[r²SCAN] Cu₁₇P₉Zn (I-4m2, tetragonal), (3 0 1) surface plane, slab: large: *H₂O adsorption energy ΔE from r2SCAN = -0.61 eV, *NH₃ adsorption energy ΔE from r2SCAN = -1.03 eV, r²SCAN relative adsorption energy ΔΔE_ads(H₂O − NH₃) = 0.42 eV
[r²SCAN] Ni₇O₁₀Rh₂ (P-1, triclinic), (2 -2 1) surface plane: *H₂O adsorption energy ΔE from r2SCAN = -1.03 eV, *NH₃ adsorption energy ΔE from r2SCAN = -1.51 eV, r²SCAN relative adsorption energy ΔΔE_ads(H₂O − NH₃) = 0.48 eV
[r²SCAN] Cu₃Pt₄Sb (I4/mmm, tetragonal), (0 0 1) surface plane, slab: large: *H₂O adsorption energy ΔE from r2SCAN = -0.63 eV, *NH₃ adsorption energy ΔE from r2SCAN = -0.94 eV, r²SCAN relative adsorption energy ΔΔE_ads(H₂O − NH₃) = 0.31 eV
[r²SCAN] AlW₂ (P4/nmm, tetragonal), (0 0 1) surface plane, slab: large: *H₂O adsorption energy ΔE from r2SCAN = -0.62 eV, *NH₃ adsorption energy ΔE from r2SCAN = -0.89 eV, r²SCAN relative adsorption energy ΔΔE_ads(H₂O − NH₃) = 0.27 eV
[r²SCAN] IrO₂ (Pbcn, orthorhombic), (1 1 0) surface plane, slab: large: *H₂O adsorption energy ΔE from r2SCAN = -1.85 eV, *NH₃ adsorption energy ΔE from r2SCAN = -2.38 eV, r²SCAN relative adsorption energy ΔΔE_ads(H₂O − NH₃) = 0.53 eV
[r²SCAN] MgNiIr5CdB2 (Cmmm), (100) surface, slab: large: *H₂O adsorption energy ΔE from r2SCAN = -0.84 eV, *NH₃ adsorption energy ΔE from r2SCAN = -1.45 eV, r²SCAN relative adsorption energy ΔΔE_ads(H₂O − NH₃) = 0.61 eV
[r²SCAN] Co15IrPt56 (P-31m), (0001) surface: *H₂O adsorption energy ΔE from r2SCAN = -0.69 eV, *NH₃ adsorption energy ΔE from r2SCAN = -1.51 eV, r²SCAN relative adsorption energy ΔΔE_ads(H₂O − NH₃) = 0.83 eV
[r²SCAN] Cu₁₆NO₇ (I-43m, cubic), (1 1 0) surface plane, slab: large: *H₂O adsorption energy ΔE from r2SCAN = -0.71 eV, *NH₃ adsorption energy ΔE from r2SCAN = -1.10 eV, r²SCAN relative adsorption energy ΔΔE_ads(H₂O − NH₃) = 0.39 eV
[r²SCAN] IrNiP (P4/nmm, tetragonal), (1 1 1) surface plane, slab: large: *H₂O adsorption energy ΔE from r2SCAN = -0.62 eV, *NH₃ adsorption energy ΔE from r2SCAN = -1.05 eV, r²SCAN relative adsorption energy ΔΔE_ads(H₂O − NH₃) = 0.43 eV
[r²SCAN] B₃Ir₃Ni₂ (Imm2, orthorhombic), (1 1 2) surface plane, slab: large: *H₂O adsorption energy ΔE from r2SCAN = -0.99 eV, *NH₃ adsorption energy ΔE from r2SCAN = -1.68 eV, r²SCAN relative adsorption energy ΔΔE_ads(H₂O − NH₃) = 0.69 eV
[r²SCAN] GeNiPtSi (P2₁/m, monoclinic), (0 0 1) surface plane, slab: large: *H₂O adsorption energy ΔE from r2SCAN = -0.41 eV, *NH₃ adsorption energy ΔE from r2SCAN = -0.70 eV, r²SCAN relative adsorption energy ΔΔE_ads(H₂O − NH₃) = 0.30 eV
[r²SCAN] CoPt₂ (I4₁/amd, tetragonal), (1 1 6) surface plane: *H₂O adsorption energy ΔE from r2SCAN = -0.67 eV, *NH₃ adsorption energy ΔE from r2SCAN = -1.05 eV, r²SCAN relative adsorption energy ΔΔE_ads(H₂O − NH₃) = 0.37 eV